DFT results

[DFT (PBEsol)] orthorhombic UHf3C4 (No. 65): net magnetic moment μ = 0.00 μ_B/atom